With DFT (PBE), we obtain for Al4AsPBi2 (Pm) a ΔE_mix vs. R3m Al2AsBi and R3m Al2PBi of 1.483 meV atom⁻¹.